DFT results

rev-vdW-DF2//r2SCAN+rVV10 gives the reaction [C4H11NSi]H* + RuO4 → [C4H11NSi]ORuO2(OH)* at a full inhibitor layer of bis(dimethylamino)dimethylsilane (bound by SiMe2(NMe2)2 + H* → SiC4H12N* + C2H7N; 0.7 per nm²) on methylated a-SiO2 slab modeling SiOCH, bearing 2.8 Si-CH3 groups and 1.4 OH groups per nm² (1.45 nm² surface unit cell) (remark: not checked against measurements; one patch of a glass that a learned potential made; the slab may have a lower form) a transition-state energy (relative to the separated reactants) of -0.14 eV, an activation barrier (from the adsorbed state) of 0.27 eV and a reaction energy (from the separated reactants to the adsorbed products) of -1.20 eV.